Formula	Symmetry	Method	Remark	Result
cubic Sc₂TiAl	Fm-3m	r²SCAN	doubtful; without LO-TO splitting	top optical phonon 271 cm⁻¹
LaTi2InC	P4/mmm	r²SCAN	doubtful: the cells may be in different spin or electronic states, so their differences needn't come from the stated change	density of states within about 0.2 eV of the Fermi level 0.680 states/eV per atom